r2SCAN+rVV10 gives amorphous silicon oxynitride (N/(N+O) = 0.15) (remark: a learned potential made the glass) a density (d) of 2.413 g cm⁻³, an elastic modulus (E) of 96.5 GPa, a mean cationic coordination number ⟨CN⟩ of 3.99, a mean bond distance of 1.646 Å and a formation energy relative to the pure elements of -2.60 eV/atom.
r2SCAN+rVV10 gives a-Sn0.69In0.11Zn0.11Si0.09O1.84 (remark: a learned potential made the glass) a density (d) of 6.190 g cm⁻³, an elastic modulus (E) of 112 GPa, a mean cationic coordination number ⟨CN⟩ of 5.53, a mean bond distance of 2.041 Å and a formation energy relative to the pure elements of -1.85 eV/atom.
DFT (r2SCAN) gives amorphous Cu0.55Zr0.31Al0.14 alloy (remark: a learned potential made the glass) a density (d) of 7.089 g cm⁻³, a CN_avg of 12.1, a mean bond distance of 2.802 Å and a formation energy relative to the pure elements of -0.159 eV/atom.
r2SCAN+rVV10 gives a-Si0.66La0.26B0.08O1.83 (remark: a learned potential made the glass) a density (d) of 3.528 g cm⁻³, an elastic modulus (E) of 66.8 GPa, a mean cationic coordination number ⟨CN⟩ of 4.69, a mean bond distance of 1.952 Å and a formation energy relative to the pure elements of -3.16 eV/atom.
r2SCAN+rVV10 gives amorphous Zn64Sn20Si16 oxide (remark: a learned potential made the glass) a density (d) of 5.328 g cm⁻³, an elastic modulus (E) of 100 GPa, a mean cationic coordination number ⟨CN⟩ of 4.62, a mean bond distance of 1.960 Å and a formation energy relative to the pure elements of -1.91 eV/atom.
r2SCAN+rVV10 gives a-Ta0.4Zr0.4Ti0.2O2.2 (remark: a learned potential made the glass) a density (d) of 6.401 g cm⁻³, an elastic modulus (E) of 113 GPa, a mean cationic coordination number ⟨CN⟩ of 6.09, a mean bond distance of 2.039 Å and a formation energy relative to the pure elements of -3.32 eV/atom.
r2SCAN+rVV10 gives a-Se0.57Sb0.3Ge0.13 (remark: a learned potential made the glass) a density (d) of 4.981 g cm⁻³, an elastic modulus (E) of 20.7 GPa, a CN_avg of 2.63, a mean bond distance of 2.577 Å and a formation energy relative to the pure elements of -0.165 eV/atom.
r2SCAN+rVV10 gives a-Si0.69Al0.31O1.84 (remark: a learned potential made the glass) a density (d) of 2.371 g cm⁻³, an elastic modulus (E) of 73.5 GPa, a mean cationic coordination number ⟨CN⟩ of 4.05, a mean bond distance of 1.663 Å and a formation energy relative to the pure elements of -2.98 eV/atom.